Formula & Symmetry & System & Functional & Remark & Result \\
\hline
B-niobium pentoxide & C2/c & Hf$_\text{Nb}$ defect, in the growth that favours it most, with chemical potentials relative to the elements of -9.21 eV for Hf and -7.36 eV for Nb & r2SCAN with HSE06 band edges & not checked against measurements & E$_{form}$ at the VBM (q = -1) 3.03 eV; formation energy for E$_F$ in the middle of the band gap 1.00 eV \\
α-Ga2O3 & R-3c & interstitial N, with the pure elements as reservoirs & HSE & a lower state may be missing; an unsure finite-size correction; not checked against measurements & E$_{form}$ at the VBM (q = +5) -4.05 eV \\